Calculated properties

CH3OH on Me-amd-precovered Ru(10-15) (2.4 Me-amd/nm²), 1.69 nm² cell, Me-amd: N,N'-dimethylacetamidinate by rev-vdW-DF2 (remark: this method missed its lab check on clean surfaces) → adsorption energy, with more negative values meaning stronger binding -0.69 eV
amorphous In-Zn mixed oxide with a molar In-to-Zn ratio of 2:1, O atom (of a hydroxyl; neighbours Zn at 2.02 Å (which has 4 O), Zn at 2.09 Å (4 O), In at 2.33 Å (6 O); H at 0.967 Å; 0.97 Å from the defect) at interstitial H (charge +1; as a hydroxyl; nearest metals Zn at 2.4 Å, Zn at 2.5 Å, Zn at 2.5 Å, In at 2.8 Å and Zn at 2.9 Å), 1 eV smearing, energy calibration from the experimental ZnO peak position by r2SCAN with half a core hole (remark: such values missed their lab check; a learned potential made the glass) → oxygen K-edge XAS onset (0.25 Mb cross-section threshold) 533.54 eV, absorption-weighted mean photon energy ⟨E⟩ at the O K edge from 528 to 548 eV 539.79 eV, energy position E_max of the only O K-edge XAS maximum 539.2 eV
orthorhombic Hf0.5Zr0.5O2 sandwiched between two TiN(111) electrodes with 5.6 extra O/nm², O atom (bonded to 2 Hf at 2.10 to 2.29 Å and 3 Ti at 2.14 to 2.40 Å; 3.3 Å from the defect's centre; 1.5 Å outside the electrode's outer plane that the polarization points towards) at F on O's site (3.8 Å into the orthorhombic Hf0.5Zr0.5O2 from the electrode's outer plane that the polarization points towards) in a stack by r2SCAN ΔSCF (remark: atoms' shifts narrowly missed their lab check; one small model of the interface; the oxide has a head-to-head domain wall) → O 1s core-level shift (CLS) referenced to the same atom in the defect-free cell 0.06 eV
CH3OH(ads) → CH2OH(ads) + H(ads) on Mo(321) at a PhEt precoverage of 1.2 nm⁻², 1.67 nm² cell, PhEt: ethylbenzene by harmonic transition-state theory on RPBE//rev-vdW-DF2 (remark: any barrier to entering the layer is left out) → log10(reaction probability per collision from the gas) at 300 °C, site blocking by the layer ignored -8.7
rutile SnO2, Ca substitutional on Sn (CaSn), charge 0, spin 1, about C2v symmetry, nucleus: Sn with 6 O at 2.04 to 2.07 Å, 4.73 Å from the atom with the most spin, mean of 4 alike by r2SCAN on HSE06 geometries (remark: the isotropic part lacks core polarization) → ¹¹⁹Sn isotropic hyperfine parameter 14.7 MHz, anisotropic ¹¹⁹Sn hyperfine coupling constant b (A∥ = a + 2b) -0.35 MHz
reaction Ru(chd)(CO)3* → Ru(chd)(CO)2* + CO* on Al-terminated RuAl(100) precovered with 22.3 Ru per nm², 1.61 nm² cell, chd: 1,3-cyclohexadiene by harmonic transition-state theory on optB88-vdW//rev-vdW-DF2 (remark: the same calculation in rev-vdW-DF2 missed its lab check on clean surfaces' barriers; the barrier may be too high, as the path starts above the reactants' lowest state; the search may have missed a lower arrangement of the layer; may be too fast, as any rise to the separated fragments isn't counted) → log10 of the probability of reaction per surface impingement from the gas at 300 °C 0.0
GaN(000-1) surface with hydrogen adatoms, reaction InCH3(g) + H* → InH(CH3)* (insertion in a surface bond) at a surface N atom, 0.75 ML H coverage, 1.05 nm² surface cell by transition-state theory on ωB97M-V//r2SCAN+rVV10 (remark: not checked against measurements) → decadic logarithm of the rate per available site in 1/s, from the gas phase over the barrier, at 1 Torr and 700 °C -0.4, decadic logarithm of the rate per available site in 1/s, from the gas phase over the barrier, at 1 Torr and 900 °C 0.2, decadic logarithm of the rate per available site in 1/s, from the gas phase over the barrier, at 1 Torr and 1100 °C 0.6, base-10 logarithm of the rate constant (s⁻¹) at 700 °C, with the adsorbed state as the initial state 4.6, base-10 logarithm of the rate constant (s⁻¹) at 900 °C, with the adsorbed state as the initial state 6.1, base-10 logarithm of the rate constant (s⁻¹) at 1100 °C, with the adsorbed state as the initial state 7.2
InGaZnO4 (space group R3m) doped with 3.1×10²¹ cm⁻³ Br on 6.25% of the O sites, Ga, Zn in separate layers, ordered array of neutral dopants, site adjacent to 1 Ga and 3 Zn atoms, undoped-host r2SCAN cell, site point group 3m, SOC off by LAK on r2SCAN geometries (remark: the same calculation in HSE06 missed its lab check; the structure may be peculiar to so small a cell) → theoretical band-gap change ΔE_g for jellium electron doping of the pure host to the same carrier concentration 0.034 eV, absorption-edge blueshift for the pristine host with as many added electrons and a uniform compensating background 2.003 eV, Drude effective mass of the pure host with as many conduction electrons on a homogeneous positive background 0.644 m_0, unscreened ω_p of the jellium-compensated pristine host at equal electron concentration 2.56 eV